Compound  Space group  Theory  CIELAB lightness  a* (CIELAB colour)  Yellowness (b*)  C*
Ti4Co3Cu  Pmmm  r²SCAN  74  1  -6  6
tetragonal IrNiSrB2  I-4m2  r²SCAN  72  -2  8  8
LaMgRh  Pnma  r²SCAN  79  -2  0.00  2
tetragonal Os2TmSi2  I4/mmm  r²SCAN  67  2  1  3
tetragonal InAg8  I4/mmm  r²SCAN  95  -3  14  15
tetragonal Pt3FeSc4  P4/mmm  r²SCAN  78  -1  17  17
Ga3Al5  Fmmm  r²SCAN  97  0.00  -1  1
orthorhombic SnAu  Pnma  r²SCAN  90  -1  0.00  1
ScPdZnAl  F-43m  r²SCAN  76  4  19  19
orthorhombic Sn4AuRh  Pbam  r²SCAN  83  -1  0.00  1
tetragonal W7Nb  P4/mmm  r²SCAN  79  1  3  3
tetragonal SnIn2Ca5  I4/mcm  r²SCAN  79  -4  1  4
hexagonal AlNb4C2As  P-6m2  r²SCAN  76  1  -2  2
orthorhombic Ni2Zr3Sc  Pmc2_1  r²SCAN  77  3  3  4
tetragonal Ga2Co3Mg  P4/mmm  r²SCAN  77  0.00  4  4
Sr2PdGaN  P21/m  r²SCAN  65  9  5  10